DFT (PBE) run on EuCl2 [Fm-3m] finished: magnetic moment = 2.33 μB per atom
DFT (PBEsol) run on EuO [Fm-3m], (001) surface, 5.1 Å film finished: magnetic moment = 3.49 μB per atom